{"formula": "BaNp2O6Sr", "sg": "Cmmm", "xc": "r²SCAN", "hole effective mass along the c axis [m_0]": 1.5, "m_h* along b [m_0]": 1.9}
{"formula": "AgCuV2O6", "sg": "C2/c", "xc": "r²SCAN", "energy offset between the first and second valence bands [eV]": 0.00}